{"formula": "tetragonal BaH2O", "sg": "P4/nmm", "xc": "Boltzmann equation in r2SCAN", "mean phonon Γ/ω at 300 K (r2SCAN BTE) [%]": 27.30}
{"formula": "rhombohedral TaLiTeO6", "sg": "R3", "xc": "r2SCAN meta-GGA", "calculated band-gap energy [eV]": 3.26}
{"formula": "tetragonal Nb2Mg3O8", "sg": "I4_1/a", "case": "(121) slab", "xc": "r2SCAN meta-GGA", "E_vac − E_VBM [eV]": 6.66}
{"formula": "orthorhombic GaMg2AgS4", "sg": "Pmn2_1", "case": "temperature: 600, bands: hse06, carriers: holes, doping: 19", "xc": "AMSET without the carriers' screening of phonons (r2SCAN's bands fitted to HSE06's, with spin-orbit coupling)", "p-type carrier mobility at 600 K computed with AMSET [cm2/V·s]": 1, "hole mobility μh at 600 K along the second-highest-mobility axis (AMSET) [cm2/V·s]": 1, "fraction of hole scattering due to polar phonons in the pure crystal at 600 K [%]": 88, "intrinsic hole–polar-phonon scattering rate at 600 K [per ps]": 424.4, "AMSET carrier mobility at a p-type doping level of 10¹⁹ cm⁻³ and T = 600 K [cm2/V·s]": 1, "AMSET electrical conductivity at 600 K for a hole concentration of 10¹⁹ cm⁻³ [S/cm]": 1}
{"formula": "cubic Ir7Sc4Ge6", "sg": "Im-3m", "xc": "DFT (PBEsol)", "room-temperature resistivity [uOhm cm]": 53.2}
{"formula": "tetragonal Mn4TbSi2", "sg": "P4_2/mnm", "case": "double counting: fixed, bands: r2scan, kelvin: 600, wavelength: 5000", "xc": "r2SCAN+DMFT at 600 K with a fixed double counting", "remark": "4f levels left out", "Eg from paramagnetic DMFT optics [eV]": 0.0, "DMFT-calculated reflectivity R at λ = 5000 nm [%]": 79, "absorption coefficient at a wavelength of 5000 nm from dynamical mean-field theory [per μm]": 21.4, "DMFT optical spectral weight below 0.5 eV relative to band theory [%]": 84, "α_sol (flat surface, DMFT) [%]": 42.6, "light transmittance τv (metal film, thickness 10 nm, DMFT) [%]": 26}
{"formula": "orthorhombic ZnSr2S3", "sg": "Pnma", "xc": "r2SCAN meta-GGA", "LTC in the direction of easiest heat flow at 300 K from the phonon Boltzmann equation at the r2SCAN level [W/(m K)]": 3.01}
{"formula": "rhombohedral GaSiTe", "sg": "R-3m", "xc": "Boltzmann equation in the hybrid HSE06+D3", "anisotropy factor κ_lat(max)/κ_lat(min) at T = 300 K from the BTE with the HSE06 hybrid functional": 6.93, "κC/(κP + κC) at 300 K (phonon BTE, HSE06) [%]": 0.33, "average frequency-normalised phonon broadening at 300 K at the HSE06 level [%]": 0.4, "smallest principal value of the HSE06 BTE lattice thermal conductivity tensor at 300 K [W/(m K)]": 4.48, "orientationally averaged κph at T = 300 K from the BTE with HSE06 force constants [W/(m K)]": 22.19}